Calculated properties

Formula & Space group & Case & Theory & Remark & Result \\
\hline
rhombohedral perovskite LAO & - & Si–Mg complex (Si$_\text{Al}$–Mg$_\text{Al}$), ground-state configuration in each charge state & HSE06 & rough, as the host's stress is far from linear; the supercell may bias an open shell's anisotropy; not checked against measurements & change in formation energy at a hydrostatic volume change of -1.5% (charge +2, Fermi level at the valence band top) 80 meV; change in formation energy at a hydrostatic volume change of +1.5% (charge +2, Fermi level at the valence band top) -85 meV; change in formation energy at +2% biaxial strain in the (001) plane (charge +2, Fermi level at the valence band top) -186 meV; change in formation energy at -1% strain under uniaxial stress along [100] in the most favourable orientation (charge +2, Fermi level at the valence band top) 203 meV; change in formation energy at +1% strain under uniaxial stress along [100] in the most favourable orientation (charge +2, Fermi level at the valence band top) 38 meV \\
alpha-aluminum oxide & No. 167 & Cu–C complex (Cu$_\text{i}$–C$_\text{O}$), ground-state configuration in each charge state & HSE06 & not checked against measurements & change in formation energy at a hydrostatic volume change of -1.5% (charge -1, Fermi level at the valence band top) 445 meV; change in formation energy at a hydrostatic volume change of +1.5% (charge -1, Fermi level at the valence band top) -437 meV; change in formation energy at -2% biaxial strain in the (001) plane (charge -1, Fermi level at the valence band top) 685 meV; change in formation energy at +2% biaxial strain in the (001) plane (charge -1, Fermi level at the valence band top) -897 meV; change in formation energy at -1% strain under uniaxial stress along [100] in the most favourable orientation (charge -1, Fermi level at the valence band top) 105 meV; change in formation energy at +1% strain under uniaxial stress along [100] in the most favourable orientation (charge -1, Fermi level at the valence band top) -178 meV \\